Calculated properties

When Ga2Y (P6/mmm, No. 191) is calculated with r²SCAN, the G is 63 GPa and the E is 151 GPa.

When ScSbTe3 (Pnma) is calculated with r2SCAN+rVV10, the G is 15 GPa and the E is 37 GPa.

We ran r2SCAN+rVV10 on Ga2MgSe2S2 (R-3m, No. 166) and found that its G is 22 GPa and its E is 56 GPa.

We ran r²SCAN on Li2Mn3O7 (P-1) and found that its G is 54 GPa and its E is 138 GPa.

We ran r²SCAN on Heusler GaNbCo2 and found that its G is 100 GPa and its E is 257 GPa.

We ran r²SCAN on MnCuCs2Cl6 (C2/m, No. 12) and found that its G is 8 GPa and its E is 21 GPa.

We ran r2SCAN+U on TlV4O8 (Cm) and found that its G is 58 GPa and its E is 154 GPa.

When V3CaO6 (P21/c, No. 14) is calculated with r2SCAN+U, the G is 84 GPa and the E is 217 GPa.

We ran r²SCAN on CsCl-type BeCo and found that its G is 120 GPa and its E is 302 GPa.

We ran r²SCAN on Ti2ReB2 (P4/mbm) and found that its G is 203.2 GPa and its E is 485 GPa.

When rhombohedral Al4C3 is calculated with r²SCAN, the G is 124 GPa and the E is 300 GPa.

When Ra3Si4P6 (P21/m, No. 11) is calculated with r²SCAN, the G is 34 GPa and the E is 83.9 GPa.